Simulation summary

a-In₂O₃, O atom (bonded to 4 In; 2.58 Å from the defect) at an O vacancy (charge 0; the missing O was bonded to 4 In; nearest metals In at 1.8 Å, In at 1.9 Å, In at 2.2 Å, In at 2.9 Å and In at 3.5 Å) / HSE06 on r2SCAN geometries (remark: such values missed their lab check; a learned potential made the glass; it may ionize in a larger cell) / ¹⁷O C_Q 3.16 MHz